Ca2STe [R-3m] by GGA-PBEsol => calculated smallest direct gap 2.070 eV
Mg2Zn2S3Se [Pm, #6], under uniaxial strain of -0.8% in the [010] direction by HSE => calculated smallest direct gap 3.362 eV
AlNbO4 (aluminum niobate) [P2_1/c, #14], lattice fixed to that of ScNbO4 by r²SCAN => calculated smallest direct gap 2.110 eV
GeTe2 [Fdd2] by r²SCAN => calculated smallest direct gap 0.971 eV
KAg3ZrSe4 [P-43m, #215] by GGA-PBEsol => calculated smallest direct gap 1.679 eV
NaRhS2 [P-3m1] by B1WC => calculated smallest direct gap 2.201 eV
SnO (tin monoxide) [Pmn2_1, #31], shear strain of +3.6% between the [100] and [001] directions by GLLB-SC => calculated smallest direct gap 3.127 eV [observed: unstrained SnO (P4/nmm): smallest direct gap = 2.5 eV]
NbIrPb [F-43m, #216], lattice fixed to that of NbIrSn by HSE => calculated smallest direct gap 1.976 eV
HgPb4S5 [R-3m, #166] by PBE0 => calculated smallest direct gap 1.572 eV
SrCaAl2Si2O8F2 [C2, #5], biaxially strained by -2.25% in the (010) plane by GW (G0W0@r2SCAN) => calculated smallest direct gap 8.418 eV
SrCdF4 [I4_1/a, #88] by HISS => calculated smallest direct gap 7.711 eV, elastic constant C11 114.0 GPa, elastic constant C12 40.72 GPa, elastic constant C13 19.43 GPa, elastic constant C33 80.45 GPa, elastic constant C44 18.18 GPa
CdHg3ZnSe5 [R3m, #160] by HISS+SOC => calculated smallest direct gap 0.495 eV
Ba2GaO3Cl [P4/nmm, #129], lattice fixed to that of Ba2ScO3Cl by GW (G0W0@PBEsol) => calculated smallest direct gap 3.130 eV
CaSnAs2 [I-42d, #122] by GGA-PBEsol => calculated smallest direct gap 0.559 eV
LaPtI [P-3m1, #164] by rev-vdW-DF2 => calculated smallest direct gap 1.184 eV
In2C3N6 [C2/m, #12], under uniaxial strain of +3% in the [100] direction by B3LYP => calculated smallest direct gap 3.105 eV
CaAl2Te4 [P4/nbm], +0.5% biaxial strain in the (001) plane by TASK => calculated smallest direct gap 2.745 eV
KNa2BN2 [I4/mmm, #139] by rSCAN => calculated smallest direct gap 2.821 eV
Sc2GeSb2Te7 [P-3m1] by r²SCAN => calculated smallest direct gap 0.523 eV
RbTaF6 (rubidium hexafluorotantalate) [Fm-3m, #225], under uniaxial strain of +2% in the [111] direction by HSE => calculated smallest direct gap 8.807 eV
Ba2LaTaO6 [R-3, #148], under uniaxial strain of +0.8% in the [1-100] direction by ωB97X (remark: doubtful: the cells may differ in a second way, such as a distortion that only some of them made, so their differences needn't come from the stated change) => calculated smallest direct gap 10.31 eV
LiCuGa2Se4 [I-42m, #121], +1% [100] uniaxial strain, lateral dimensions fixed by GGA-PBEsol => calculated smallest direct gap 0.459 eV
BaAs3 [C2/m, #12], biaxially strained by +0.8% in the (001) plane by HSE (remark: doubtful) => calculated smallest direct gap 0.228 eV
orthorhombic lanthanum yttrium oxide, under 9 GPa by HSE => calculated smallest direct gap 6.383 eV